According to r²SCAN, Li2CaMgAl2N4 (Pc, no. 7) has a computed least direct gap of 3.69 eV.
At the HSE level, Ba3InSb3 (Cmce) shows a computed least direct gap of 0.70 eV and a computed band gap with spin-orbit coupling of 0.51 eV.
According to HSE, Li3V(SO4)3 (P-1, no. 2) has a computed least direct gap of 3.19 eV.
According to HSE, ScRhTe (P63mc) has a computed least direct gap of 0.54 eV and a computed band gap with spin-orbit coupling of 0.44 eV.